Ba2BiNbO6 in P4/mmm, at 5 GPa | DFT (r2SCAN) | change in volume: -3.522 %
PdNi in R-3m | DFT (PBEsol) | density of states within about 0.2 eV of the Fermi level: 1.605 states/eV per atom | mean Fermi velocity: 2.917 10⁵ m/s | spin polarisation near the Fermi level: -75.84 % | largest spin moment on one atom: 0.781 μB
Ga3In2N5 in R-3m | MACE-MPA-0 (machine-learned potential) | elastic constant C44: 92.51 GPa | Poisson's ratio (Hill average): 0.283 | longitudinal speed of sound in a polycrystal: 6.404 km/s | transverse speed of sound in a polycrystal: 3.525 km/s | elastic Debye temperature: 526.2 K
elemental phosphorus, freestanding sheet | DFT (PBE) | lowest optical phonon at the zone centre (negative if imaginary): 138.8 cm⁻¹